First-principles data

Mo₃Nb₂HfN₆ (space group P-62m, No. 189) by PET-OMat-S (machine-learned potential) => B_0 322 GPa